{"compound": "InGaAsSb", "space_group": "R3m", "system": "+1.2% biaxial strain in the (0001) plane", "method": "GGA-PBE", "atomic volume [Å^3/atom]": 30.6}